| Compound | Space group | Functional | Magnetic moment [μ_B/atom] |
|---|---|---|---|
| zinc manganese aluminum selenide (ZnMnAl₄Se₈) | P4̄ | r²SCAN | 0.00 |
| iridium zinc silicide (Ir₄Zn₃Si) | Im3̄m | r²SCAN | 0.00 |